{"compound": "GaAl3P4", "space_group": "P-43m, cubic", "system": "B_{P} center, alloy with ordered site occupancies", "method": "r²SCAN with HSE06 band edges", "remark": "a charge may not be stable", "highest stable charge state [e]": 1}
{"compound": "trigonal YOF", "system": "Br_{F} center", "method": "r²SCAN with HSE06 band edges", "remark": "a further charge may be stable", "highest stable charge state [e]": 2, "lowest stable defect charge state [e]": 0.00}